DFT results

With optB88-vdW//rev-vdW-DF2, we obtain for the reaction Al(CH3CH(CH2)CH3)2(iPr-amd)* → Al(CH3CH(CH2)CH3)(iPr-amd)* + CH3CH(CH2)CH3* on Al/Cu-terminated θ-CuAl2(101) (iPr-amd: N,N'-diisopropylacetamidinate) (remark: the same calculation in rev-vdW-DF2 missed its lab check) an activation barrier from the adsorbed reactant of 0.59 eV and an energy of the transition state relative to the gas-phase reactant of -0.79 eV.
Calculations on an ordered alloy with Cr on 1 of 16 Ru sites in Ru (elemental ruthenium) (space group P6$_3$/mmc) (Ru$_{15}$Cr (P$\bar{6}$m2), uncharged cell, stretched in the [0001] direction with all other strains free to relax) with DFT-r2SCAN yield a strain energy (at 1% tensile strain) of 2.1 meV/atom, a strain energy (at 2.5% tensile strain) of 13.3 meV/atom, a strain energy (at 5% tensile strain) of 50.9 meV/atom, a strain energy (at 7.5% tensile strain) of 108.6 meV/atom, a strain energy (at 10% tensile strain) of 180.2 meV/atom and a strain energy (at 12.5% tensile strain) of 255.5 meV/atom.
With DFT-r2SCAN, we obtain for a Hf atom occupying a Ga lattice site (HfGa) in GaP (gallium monophosphide) (charge +1, atom: Ga with 4 P at 2.35 to 2.39 Å, 3.9 Å from the defect) a Bader charge of Ga (ground state) of 0.80 e and a change in the Bader charge of Ga (from the perfect crystal) of 0.00 e.
With rev-vdW-DF2 on r²SCAN+rVV10 geometries, we obtain for one Ar atom in amorphous phase of Ta$_3$N$_5$ (energetically preferred site in one glass model, centered 2.61 Å from the nearest atom of the unperturbed network, closest approach Ar–N at 2.70 Å) (remark: not checked against measurements; a learned potential made the glass; bonds of the glass change) a solution energy (from the free gas, negative if bound) of 1.11 eV.
Calculations on Zn on Si's site in 3C-SiC (space group F-43m) (3C polytype, charge +1, spin 3/2, about Td symmetry, nucleus: C with 4 Si at 1.88 to 1.89 Å, 6.02 Å from the atom with the most spin, mean of 12 alike) with DFT-HSE06 yield a principal ¹³C hyperfine value (smallest in size) of 0.02 MHz, a principal ¹³C hyperfine value (middle in size) of -0.05 MHz, a principal ¹³C hyperfine value (largest in size) of 1.28 MHz and a core-polarization part of the isotropic ¹³C hyperfine coupling of -0.46 MHz.
Calculations on interstitial Pt in wurtzite GaN (space group P63mc) (charge +1, spin 1/2, about C1 symmetry, nucleus: N with 3 Ga at 1.90 to 2.05 Å and 1 Pt at 1.97 Å, 1.97 Å from the atom with the most spin) with r²SCAN on HSE06 geometries yield a quadrupole coupling eQVzz/h of ¹⁴N of -1.31 MHz and a net spin on the atom (in its Voronoi cell) of 0.241 electrons.
With DFT-r2SCAN, we obtain for an O atom (bonded to 3 In and 1 Ga; 3.09 Å from the defect) at interstitial H (charge +1; as a hydroxyl; nearest metals Ga at 2.4 Å, In at 2.6 Å, In at 2.7 Å, In at 2.8 Å and In at 3.1 Å) in indium gallium oxide (amorphous, 3 In per 1 Ga) (remark: such values missed their lab check; a learned potential made the glass) a quadrupole coupling C_Q of ¹⁷O of -1.83 MHz and a field-gradient asymmetry η of 0.73.
With DFT-PBEsol, we obtain for the band of the Si-H stretch of SiH3 bonded to O (the 2nd highest in wavenumber of 3 such; one mode per cell) at the reacting site before the step O-SiH3* + H2O → O-SiH2(OH)* + H2 (earlier: SiH3(NiPr2) binds at O-H and loses NiPr2 as HNiPr2) on amorphous InGaZnO$_4$ surface model (OH coverage = 6.9 nm⁻²) (A$_{cell}$ = 1.2 nm²) (remark: one small patch, and a learned potential made the glass) a mean length of the stretching bonds of 1.504 Å.
Calculations on a surface Si atom (bonded to 3 Co and 2 Si, and to Br and Ti of the adsorbate; 0.1 Å below the adsorbate-free surface's top heavy atom) beside reacted TiBr4 (split into Br3Ti (on Co and Si) and Br (on Co and Si)) on clean CoSi$_2$(111) with the surface stacking sequence Si/Co/Si (surface coverage 0.91 nm⁻²) with r²SCAN on r²SCAN+rVV10 geometries (remark: other products may be lower) yield a Bader charge of Si (ground state) of 0.66 e and a Bader charge of Si (with the core hole, counting its charge) of -0.29 e.
With r²SCAN on HSE06 geometries, we obtain for Ca on Sn's site in rutile SnO2 (space group P42/mnm) (charge -1, spin 1/2, about Cs symmetry, nucleus: Sn with 6 O at 1.96 to 2.14 Å, 2.14 Å from the atom with the most spin) a net spin on the atom (in its Voronoi cell) of -0.007 electrons.
With HISS, we obtain for interstitial O near the Si(111)/SiO$_2$ interface (0.9 Å into the Si from interface 1, bonded to 2 Si at charge 0) (remark: one site in one model; shallow levels aren't counted; the defect moves or rebonds away from this site) a stable charge across the gap of Si of 0.00 e.
Calculations on substitutional Mg on Ru sites at the Σ3 (111)[1$\bar{1}$0] STGB in CsCl-structured RuAl (segregant areal density 3.24 nm^-2) with PBEsol + Landauer transport (remark: the same calculation in r2SCAN missed its lab check on pure metals' clean boundaries; may not be converged) yield a specific resistance added to the clean boundary's of 0.52 fΩ m², a specific resistance of 2.01 fΩ m², a mean electron reflection probability of 73.6 % and a Landauer conductance per area of 0.3657 ×10¹⁵ S/m².